DFT results

Compound  Space group  Functional  Remark  net magnetization [μB/atom]
La2DyCuS5  Cmc21  DFT (PBE)  4f moments left out  0.00
rhombohedral NaLaTe$_2$  R-3m  DFT (r2SCAN)  -  0.00
orthorhombic CoTiI$_5$  Cmme  r²SCAN+U+rVV10  -  0.00
tetragonal AgZn$_2$InS$_4$  I-4  r²SCANh  -  0.00
trigonal C$_6$P$_2$O$_5$  P321  r²SCAN+rVV10  -  0.00
monoclinic Cs$_2$Hg$_3$I$_8$  Cm  r²SCAN+rVV10  -  0.00
tetragonal Rh$_3$Hg$_4$Tl$_2$  I4/mcm  DFT (r2SCAN)  -  0.00
orthorhombic TaVN$_3$  Cmcm  DFT (r2SCAN)  the magnetic order is undecided  0.00
LuY2O4Br  Cmcm  DFT (PBEsol)  -  0.00
ScFe3B2  P6/mmm  DFT (r2SCAN)  -  0.78
Fe2(NH2)F5  C2  r²SCAN+U  -  0.00
hexagonal BaTaSe$_3$  P6$_3$/mmc  DFT (r2SCAN)  -  0.00
tetragonal CuFe$_2$InTe$_4$  I-42m  DFT (r2SCAN)  -  0.00
orthorhombic La$_2$RhO$_4$  Cmce  DFT (r2SCAN)  the magnetic order is undecided  0.14
HfBrCl  C2/m  r²SCAN+rVV10  -  0.00
orthorhombic LiScTiO$_4$  Imma  r²SCAN+U  -  0.00